Crystal	Case	Functional	Remark	¹⁷O NMR quadrupolar coupling parameter C_Q [MHz]
amorphous InGaZnO4 of low density (5.24 g/cm³)	O atom (bonded to 2 In and 2 Zn; 3.93 Å from the defect) at interstitial H (charge -1; as a hydroxyl; nearest metals In at 2.6 Å, Zn at 2.6 Å, Ga at 3.0 Å, Ga at 3.0 Å and Ga at 3.1 Å)	HSE06 on r²SCAN geometries	such values missed their lab check; a learned potential made the glass; metals trap two of the electrons, and in HSE06 such forms are almost never as stable as charge +1	-1.43